Computed values

## polar orthorhombic (space group No. 29) ZrO2 with Sr on 3.12% of cation sites, compensating V_O on 1.56% and uncompensated V_O on 1.56% of O sites, relaxed lattice parameters and positions (zero stress), one Zr31SrO62 SQS, no configurational averaging
HSE06 results
remark: not checked against measurements
calculated Eg (counting any defect levels): 2.35 eV

## sublimation Mg2(C8H11N2)2(tBu)2(s) → Mg2(C8H11N2)2(tBu)2(g) (C8H11N2 has SMILES CC(C)N=Cc1ccc[n-]1), P-1 molecular crystal with 1 formula unit in the primitive unit cell
r2SCAN+rVV10//rev-vdW-DF2 results
remark: the same calculation in rev-vdW-DF2 missed its lab check on differences between like compounds
magnitude of the static lattice energy (vibrations neglected): 174.1 kJ mol⁻¹
Δ_subH at 298 K: 169.6 kJ mol⁻¹

## hydroxyl-terminated hexagonal La2O3(0001) with a surface OH density of 10.0 nm⁻², band of the O-H stretch of weakly hydrogen-bonded OH bonded to two La (one mode per cell) at the reacting site before the step O-H* + HfCl4 → O-HfCl3* + HCl, 1.2 nm² supercell
r2SCAN+rVV10 results
remark: one of several forms of this termination
bond length averaged over the stretching bonds: 0.962 Å
longitudinal Cartesian force constant between the bonded atoms: 49.5 eV/Å²
length of the H···O hydrogen bond: 2.55 Å

## vitreous GeSe2, reaction Se-Se + H2S → Se-SH + H-Se of one molecule with one Se-Se bond, at one 2.36 Å bond picked as typical, with the attacked Se bonded to 1 Ge and 1 Se, and the leaving Se to 1 Se and 1 Ge at an angle of 101° to the bond
r2SCAN+rVV10 results
remark: not checked against measurements; a learned potential made the glass
relative energy ΔE of the reactant complex (free gas + empty glass = 0): -0.33 eV

## zircon-type ZrSiO4, beryllium replacing silicon (BeSi)
HSE06 results
zero-phonon line (ZPL) for electron capture at q = -1: 4.88 eV
reorganisation energy λ for electron capture by a centre of charge -1: 1.50 eV
mean phonon energy ħω for electron capture at q = -1: 64 meV
Huang–Rhys factor S (lower bound, electron capture, q = -1): 23.3
classical ΔEb for nonradiative electron capture at charge -1: 1.89 eV
peak emission energy Eem for electron capture at charge -1 (if radiative): 3.37 eV

## gas-phase oxidative addition RhCp + SiHCl3 → RhH(SiCl3)Cp
ωB97X-D3(BJ) results
remark: an atom bridges the metal and another atom in the product
Hirshfeld partial charge on Rh in the reaction product: 0.19 e

## amorphous In-Ga-Zn oxide (In:Ga:Zn = 5:1:3), O atom (bonded to 3 In; 3.74 Å from the defect) at interstitial H (charge -1; as a hydroxyl; nearest metals In at 2.3 Å, Zn at 2.5 Å, In at 2.5 Å, In at 2.7 Å and Zn at 3.0 Å)
r2SCAN results
remark: such values missed their lab check; a learned potential made the glass; metals trap two of the electrons, and in HSE06 such forms are almost never as stable as charge +1; includes a lasting rearrangement of the glass
electric quadrupole coupling constant C_Q of the O-17 nucleus: 5.48 MHz
quadrupolar asymmetry: 0.73

## non-crystalline In–Ga–Zn oxide with [In]:[Ga]:[Zn] = 1:1:4, O atom (bonded to 1 In, 1 Ga and 1 Zn at 1.84 to 2.01 Å), no defects, quench #6
LAK on r2SCAN geometries results
remark: such values missed their lab check; a learned potential made the glass; the sign means little, as η is near 1
electric quadrupole coupling constant C_Q of the O-17 nucleus: -4.65 MHz

## hydroxylated monoclinic-phase HfO2(-111) at 2.3 terminal plus 2.3 bridging OH per nm², reaction O-H* + ZrI4 → O-ZrI3* + HI (first ligand exchange), 1.31 nm² surface cell
transition-state theory on rev-vdW-DF2//r2SCAN+rVV10 results
remark: r2SCAN+rVV10 missed its lab check on barriers; other bonds change too
decimal logarithm of the barrier-crossing rate constant in s⁻¹ from the initial state at 100 °C: -1.7
decimal logarithm of the barrier-crossing rate constant in s⁻¹ from the initial state at 200 °C: 1.3
decimal logarithm of the barrier-crossing rate constant in s⁻¹ from the initial state at 300 °C: 3.2
decimal logarithm of the barrier-crossing rate constant in s⁻¹ from the initial state at 400 °C: 4.6

## substitutional Ni on a Ti site at the C54 TiSi2(001)/Si-terminated 3C-SiC(111) coincidence interface, minimum-energy site, area per solute 0.59 nm², surface cells matched 3:7, θ = 10.7°, ε(SiC) = 1.6% and 1%, a < b < c convention
r2SCAN results
remark: an idealized interface, with no sites tried inside the SiC
distance between the nickel solute and its closest silicon neighbor: 2.27 Å
distance between the nickel solute and its closest titanium neighbor: 2.94 Å
Bader charge of the nickel solute: -0.48 e
site volume of the Ni solute from Voronoi tessellation: 13.5 Å3

## RhCl(CO)2* dissociation into RhCl(CO)* and CO* on H-precovered Rh(211) (11.2 H/nm²), 1.07 nm² surface supercell
harmonic transition-state theory on RPBE//rev-vdW-DF2 results
remark: the barrier may be too high, as the path starts above the reactants' lowest state; any barrier to entering the layer is left out; may be too fast, as any rise to the separated fragments isn't counted
decadic logarithm of the reactive sticking coefficient at 300 °C in the absence of blocking by the layer: 0.0

## transition state of the gas-phase protolysis Pt(CH3)3Cp + HBr → Pt(CH3)3Br + CpH, S = 0 pathway
ωB97X-D3(BJ) results
length of the forming H–C bond: 1.92 Å
BO_Mayer(H–C) of the forming bond: 0.09